Mn3Ge in Pm-3n, cubic by DFT (PBEsol) -> volume 11.1 Å³/atom
ordered Mg0.5Cd0.25Zn0.25O in P3m1, trigonal, biaxial ε_∥ = -1.2%, (0001) plane by PET-MAD-S 1.6 (machine-learned potential) -> volume 12.7 Å³/atom